{"compound": "WNb2C3", "space_group": "Amm2", "method": "DFT (LDA)", "remark": "doubtful: it includes the strain energy of another functional's geometry", "heat of formation [eV/atom]": -0.19}
{"compound": "AgH3N3C3O3Cl", "space_group": "R3m", "method": "DFT (PBEsol)", "heat of formation [eV/atom]": -0.66}